Q: What does HSE06 give for the Be-vacancy pair (Be_Ga–V_Ga) in monoclinic gallium(III) oxide (charge -1, spin 1/2, on the Ga site with 4 O at a mean 1.84 Å and the Ga site with 6 O at a mean 2.00 Å, about C1 symmetry, nucleus: Ga with 5 O at 1.86 to 2.05 Å, 2.72 Å from the atom with the most spin) (remark: this charge is never the stable one; the ground state is unsure; the isotropic part lacks core polarization)?
A: The principal ⁶⁹Ga hyperfine value (smallest in size) is -8.50 MHz, the principal ⁶⁹Ga hyperfine value (middle in size) is -11.5 MHz and the principal ⁶⁹Ga hyperfine value (largest in size) is -11.6 MHz.